DFT results

Compound, Space group, Case, Method, Remark, Result
rock-salt magnesia, -, "Zn interstitial defect (Zn_i), defect charge of +2", HSE, -, distance from Zn to O (the 4 nearest O) 1.87 Å; stretching force constant between Zn and O (the 4 nearest O) 12.9 eV/Å²; distance from Zn to Mg (the 4 nearest Mg) 2.25 Å; stretching force constant between Zn and Mg (the 4 nearest Mg) 9.2 eV/Å²
bare rutile SnO2(110), -, "ordered monolayer of the thiol C8H18S (R-SH → RS* + H*, R = octyl, H* on a surface anion), molecules packed at 3.11 per nm², 2 to a cell", BEEF-vdW on rev-vdW-DF2 geometries, not checked against measurements; sensitive to the slab's thickness, "reaction energy per molecule (from the uncoated surface and the gas, negative if favourable) -1.90 eV"
elementary step MoBr2* → MoBr* + Br* on the Si termination of tetragonal MoSi2(112) at 12.1 nm⁻² O precoverage, -, 1.24 nm² surface supercell, RPBE//rev-vdW-DF2, "this method puts whole depositions too far uphill; the surface itself rearranges; a bond is so stretched that an adsorbate may be little more than its pieces; the layer rearranges into a higher form than its reference, and a lower one may exist; the layer has a lower arrangement that the search missed; may include a further rebuilding of the surface; the products may have a lower form, or attract", reaction energy (each species adsorbed separately) -0.33 eV
gaseous GeBr2⁻, -, "doublet, anion of: dibromogermylene", ωB97X-D3(BJ), -, Ge-Br distance (center to ligand) 2.466 Å; Br-Ge-Br angle 98 degrees
Cl + Zr system (two neutral atoms in free space), -, "energies in the center-of-mass system, classical scattering by the repulsive branch of the lowest state identified", scalar-relativistic ωB97M-V, not checked against measurements, momentum-transfer cross section (at 100 eV) 4.08 Å²; momentum-transfer cross section (at 300 eV) 2.45 Å²; momentum-transfer cross section (at 1000 eV) 1.20 Å²; momentum-transfer cross section (at 3000 eV) 0.574 Å²
[001] symmetric tilt GB Σ25(710) of body-centred cubic W, -, -, r²SCAN, -, "radius of the largest interstitial hole, to the nearest nucleus 2.37 Å"
a-InGaZnO4 cooled at a rate of 270 × 10¹² K/s, -, "O atom (bonded to 1 In and 2 Ga; 3.15 Å from the defect) at an O vacancy (charge +2; the missing O was bonded to 1 In, 1 Ga and 1 Zn; nearest metals Ga at 1.7 Å, Zn at 2.4 Å, In at 2.9 Å, Zn at 3.1 Å and In at 3.6 Å)", HSE06 on r2SCAN geometries, such values missed their lab check; a learned potential made the glass; the structure isn't a minimum in HSE06, quadrupole coupling C_Q of ¹⁷O 5.57 MHz
gaseous C2HF, -, name: fluoroacetylene, CCSD(T)//ωB97X-D3(BJ), -, vertical ionization energy 11.46 eV; adiabatic ionization energy 11.19 eV
a-Si3N4 with 4.3 NH2/nm² and 4.3 NH/nm², -, "MoO2Cl2 adsorbed on a full inhibitor layer of acetic acid (bound by AcOH + NH2* → C2H3O2* + NH3; 4.3 per nm²), 1.16 nm² surface unit cell", transition-state theory on optB88-vdW//r2SCAN+rVV10, not checked against measurements; one patch of a glass that a learned potential made; the slab has a lower form; with estimated vibrations, Arrhenius activation energy of molecular desorption (400 °C) 1.03 eV; log10 of the rate constant of molecular desorption in s⁻¹ (250 °C) 7.2; log10 of the rate constant of molecular desorption in s⁻¹ (400 °C) 9.5; log10 of the rate constant of molecular desorption in s⁻¹ (550 °C) 10.9
Ir(111) with a quarter monolayer of O adsorbed at fcc hollows in a (2×2) pattern, -, "surface O atom (bonded to H and Ir, and to Si of the adsorbate; 1.0 Å above the adsorbate-free surface's top heavy atom) beside reacted SiHMe3 (split into C3H9Si (on O) and H (on O)), adsorbate coverage of 0.98 per nm²", RPBE ΔSCF on r2SCAN+rVV10 geometries, "its lab check passed, but had no case like this; other products may be lower", "core-level O 1s binding energy (from the Fermi level, calibrated to one measured line) 532.06 eV"
In_3/α-cristobalite SiO2(101) with 4.9 single Si–OH groups per nm², -, most stable 3D or vertical isomer, r2SCAN+rVV10, -, shortest In-In distance within the cluster 2.85 Å; shortest distance to a surface O atom 2.58 Å; net Bader charge on the cluster 0.16 e; net Hirshfeld spin moment on the cluster 0.9 μB; adhesion energy against the free cluster frozen in this shape (positive if bound) 0.66 eV
*SiHF → *SiH + *F over Rh(111), -, -, r2SCAN+rVV10//rev-vdW-DF2, the same calculation in rev-vdW-DF2 missed its lab check; the slab's lower magnetic state isn't used, activation barrier from the adsorbed reactant 1.14 eV
4H-carborundum, #186, "Sc substitutional on Si complexed with a H interstitial defect (Sc_Si–H_i), 4H polytype, charge state 0, point group Cs", RPBE at r2SCAN's lattice, -, bond length H-C (at the defect) 1.093 Å
rutile titania, -, "W substitutional on Ti (W_Ti), charge +2, atom: Ti with 6 O at 1.87 to 2.06 Å, 3.0 Å from the defect", HSE06 ΔSCF on r2SCAN geometries, "such values missed their lab check, which had only other elements", core-level Ti 2p binding-energy shift (relative to the perfect crystal) 0.08 eV
the gas-phase oxidative addition Ru(CO)4 + SiH2Cl2 → Ru(SiH2Cl)Cl(CO)4, -, -, ωB97X-D3(BJ), -, Hirshfeld charge on the Ru in the product 0.22 e
Mo (molybdenum), #229, "shear plane (112), shear direction [-1-11], remaining stresses zero", GGA-PBEsol, -, true shear stress (at 1.4% shear strain) 1.98 GPa; true shear stress (at 3.5% shear strain) 4.86 GPa; true shear stress (at 7% shear strain) 9.18 GPa; true shear stress (at 10.5% shear strain) 13.0 GPa; true shear stress (at 14% shear strain) 15.4 GPa; true shear stress (at 17.5% shear strain) 16.3 GPa
C at the asymmetric 86° grain boundary (8 -9 1 5)/(4 -3 -1 -15) in hcp Ru, -, "lowest arrangement found, 1.93 solute atoms per nm²", r2SCAN + Landauer transport, this method missed its lab check on pure metals' clean boundaries, specific resistance added to the clean boundary's 0.012 fΩ m²; specific resistance 0.826 fΩ m²; mean electron reflection probability (incident from the (8 -9 1 5) grain) 54.6 %; mean electron reflection probability (incident from the (4 -3 -1 -15) grain) 60.5 %; Landauer conductance per area 0.6963 ×10¹⁵ S/m²
porous methylated silica glass (SiCOH) containing two CH3 groups per three Si (modeled by Si27C18O45H54), -, "one CH4 molecule, at rest in the deepest energy well of a single cell, centered 2.82 Å from the closest atom of the undisturbed matrix, with a closest H–H contact of 2.53 Å", r2SCAN+rVV10, the glass is a bond-switching model, harmonic wavenumber of the guest with the glass held still (7th highest mode) 1320 cm-1; harmonic wavenumber of the guest with the glass held still (8th highest mode) 1310 cm-1; harmonic wavenumber of the guest with the glass held still (9th highest mode) 1310 cm-1; harmonic wavenumber of the guest with the glass held still (10th highest mode) 190 cm-1; harmonic wavenumber of the guest with the glass held still (11th highest mode) 140 cm-1; harmonic wavenumber of the guest with the glass held still (12th highest mode) 100 cm-1
HfRhSn, P-62c, r2SCAN structure, r2SCAN + Boltzmann transport with a constant relaxation time, this method missed its lab check on Hall coefficients for a constant mean free path; so anisotropic that a polycrystal's value can lie far from the mean, ordinary weak-field Hall coefficient at 295 K (negative if electron-like) (field along a) -6.81 ×10⁻¹⁰ m³/C; ordinary weak-field Hall coefficient at 295 K (negative if electron-like) (field along c) -12.6 ×10⁻¹⁰ m³/C; ordinary weak-field Hall coefficient at 295 K (negative if electron-like) (averaged over directions) -8.76 ×10⁻¹⁰ m³/C
ZrCo3B2, P6/mmm, r2SCAN structure, PBEsol + Boltzmann transport with a constant mean free path, the same calculation in r2SCAN missed its lab check; the lattice has imaginary phonons at 295 K in one or more functionals; the mean Hall coefficient's sign depends on the scattering that is assumed; so anisotropic that a polycrystal's value can lie far from the mean, ordinary weak-field Hall coefficient at 295 K (negative if electron-like) (field along a) 0.669 ×10⁻¹⁰ m³/C; ordinary weak-field Hall coefficient at 295 K (negative if electron-like) (field along c) -3.05 ×10⁻¹⁰ m³/C; ordinary weak-field Hall coefficient at 295 K (negative if electron-like) (averaged over directions) -0.569 ×10⁻¹⁰ m³/C
the gas-phase ligand exchange MoH2Cp2 + AlCl3 → MoH2CpCl + AlCpCl2, -, -, r2SCAN-D4//ωB97X-D3(BJ), not checked against measurements, "transition-state enthalpy at 298 K (relative to the separated reactants, singlet path, step 2 of 2) 90.0 kJ/mol"
amorphous Al2O3 bearing 7.2 OH groups per square nanometer, -, "Cl atom (bonded to Hf; accepting an H bond from O; Cl-Hf 2.47 Å; one of 2 alike) of intact adsorbed HfCl4, adsorbate coverage of 0.90 per nm²", HSE06 ΔSCF on r2SCAN+rVV10 geometries, "not checked against measurements; one small patch, and a learned potential made the glass; the surface is metastable, as it has a lower form; a bond of the surface opens", core-level Cl 2p3/2 binding-energy shift (relative to Cl bonded to Hf in gaseous HfCl4) -3.26 eV
wurtzite GaN with 12.5% Ca and 12.5% Sn on the cation sublattice, -, "fully relaxed, single Ga36Ca6Sn6N48 SQS", r2SCAN+rVV10, -, effective coordination number of N 3.7; mean bond length of N 1.980 Å
the reaction CH2CCH2* → CH2CCH* + H* on Si-terminated NiSi2(111), -, -, rev-vdW-DF2, not checked against measurements, reaction energy (each species adsorbed separately) 0.72 eV
"D513 Ni2Al3(11-20) with 8.1 O atoms per nm², deposited at random and annealed", -, "2-sample average, 135 Å² lateral cell", LAK + Boltzmann transport, the same calculation in r2SCAN missed its lab check on pure metals, "diffuseness 1 - p of electron scattering (share of drift momentum lost, 0 if specular) 0.818; added resistivity times thickness per surface of a thick film (averaged over current directions) 25.84 μΩ cm nm; added resistivity times thickness per surface of a thick film (current along [0001]) 31.15 μΩ cm nm; added resistivity times thickness per surface of a thick film (current along [1-100]) 20.52 μΩ cm nm"
amorphous In-Ga-Zn oxide (In:Ga:Zn = 1:3:2), -, "Zn atom (neighbours O at 1.91, 2.00 and 2.04 Å; nearest metal In at 3.05 Å; 1.99 Å from the defect) at an O vacancy (charge +1; the missing O was bonded to 1 In and 2 Zn; nearest metals In at 2.0 Å, Zn at 2.0 Å, Zn at 2.5 Å, In at 3.4 Å and In at 3.4 Å)", LAK on r2SCAN geometries, a learned potential made the glass; this form is never the stable one in HSE06, net s spin on the atom (in its PAW sphere) 0.030 electrons; net p spin on the atom (in its PAW sphere) 0.030 electrons; net d spin on the atom (in its PAW sphere) 0.008 electrons
vacuum-separated ZrO2 (110) slab containing 4 cation planes and constructed from the nonpolar orthorhombic structure (space group Pbcn), -, "reference cell for hkl: 5.0 × 5.6 × 5.2 Å, adsorbate loading per face: 2 H2O per 39 Å²", r2SCAN on r2SCAN+rVV10 geometries, the same calculation in r2SCAN+rVV10 missed its lab check; the Pbcn crystal isn't quite a minimum; it may have no barrier to the lower form; only metastable, "surface energy (mean of both faces, relative to the crystal and free H2O at 0 K) -0.01 J/m²; energy change from the bare film (per H2O taken up, negative if favorable) -1.824 eV"
Be-substituted polar orthorhombic ZrO2 with Be on 3.12% of cation sites and 1.56% of the O sites vacant to compensate it, -, "(001)-oriented film at -2% biaxial strain, single Zr31BeO63 special quasirandom structure", r²SCAN, not checked against measurements, mean static permittivity (at fixed strain) 26.1; static permittivity normal to the film (at fixed strain) 32.0; mean optical permittivity 4.96; static permittivity along the long axis a (at fixed strain) 20.9; static permittivity along b (at fixed strain) 25.5; static permittivity along the polar axis c (at fixed strain) 32.0
amorphous Al2O3 with an amorphous ZrO2 overlayer, -, O atom (bonded to 3 Al at 1.77 to 2.04 Å and 1 Zr at 2.76 Å; 2.4 Å from the defect's centre; 1.6 Å into the amorphous Al2O3 from the interface) at an O vacancy (charge +2; 0.3 Å into the amorphous Al2O3 from the interface) in a stack, PBEsol ΔSCF on HSE06 geometries, atoms' shifts narrowly missed their lab check; one small model of the interface; includes a wider rearrangement of the stack; atoms move off their sites; the defect has rebonded away from its first site; includes this model's interface dipole; not converged with the cell's size, core-level O 1s binding-energy shift (relative to the mean line inside the amorphous ZrO2 without the defect) 1.24 eV; initial-state part of the O 1s shift (relative to the mean line inside the amorphous ZrO2 without the defect) 0.35 eV
a 4-layer stack of WSe2 in AbA BaB AcA CaC stacking, -, "sites lettered from the bottom, anions in capitals", HSE06 on r2SCAN+rVV10 geometries, not checked against measurements, valence band maximum relative to the vacuum above (at Γ) -5.279 eV; share of the valence band maximum on layer 1 from the bottom 7 %; share of the valence band maximum on layer 2 from the bottom 34 %; share of the valence band maximum on layer 3 from the bottom 46 %; share of the valence band maximum on layer 4 from the bottom 14 %; conduction band minimum relative to the vacuum above (at 0.53 of the way from Γ to K) -3.622 eV
Ge + As system (two neutral atoms in free space), -, "lowest potential curve found, separated-atom asymptote set to zero", scalar-relativistic ωB97M-V, not checked against measurements, interaction energy (0.6 Å apart) 936.1 eV; interaction energy (0.7 Å apart) 544.5 eV; interaction energy (0.8 Å apart) 305.9 eV; interaction energy (0.9 Å apart) 179.1 eV; interaction energy (1 Å apart) 109.2 eV; interaction energy (1.1 Å apart) 68.36 eV
IrF6* + H* → IrF5* + HF* step on the (110) surface of IrAl with mixed Al/Ir termination, -, -, rev-vdW-DF2, this method puts whole depositions too far uphill; the surface itself rearranges, reaction energy (each species adsorbed separately) -1.11 eV